Pt$_{4}$S (P$\bar{4}$2$_{1}$c, No. 114) by PET-OMat-S (machine-learned potential) (remark: without LO-TO splitting) → highest phonon wavenumber at q = 0 (without LO–TO splitting) 291 cm-1
Ba$_{4}$SnGe$_{3}$O$_{12}$ (P1, No. 1), (001) in-plane biaxial strain of +2%, no out-of-plane cell relaxation by PBEsol → m$_{h}$* (harmonic average over directions) 3.053 m_e, average in-plane stress (tensile positive) 2.498 GPa
AgAlS$_{2}$ (R3m, No. 160) by r2SCAN → ΔH$_{f}$ -0.83 eV atom⁻¹
CTe$_{14}$ (R$\bar{3}$m, No. 166) by DD-r²SCANH → absorption edge at α = 10 μm⁻¹ 1.743 eV, 589 nm reflectivity 37.91 %, n(589 nm) 3.992, optical constant k at λ = 589 nm 0.892, n(193 nm) 1.573, optical constant k at λ = 193 nm 0.964
Ga$_{4}$Al$_{4}$P$_{5}$As$_{3}$ (P3m1, No. 156) by PBE0-1/3 → calculated smallest valence-to-conduction band gap at the same k-point 3.052 eV
TaPd6Al (P4/mmm), -1% uniaxial strain along [001] by r2SCAN → mean transverse normal strain 0.352 %
CaZrO3 (P4/mbm) by PBEsol → θ$_{D}$ from elastic constants 636.4 K
ReCo$_{3}$ (P6$_{3}$/mmc, No. 194), in the unit cell of ReIr$_{3}$ by r2SCAN (remark: doubtful) → density of states N(E) averaged over approximately E$_{F}$ ± 0.2 eV 0.943 states/eV per atom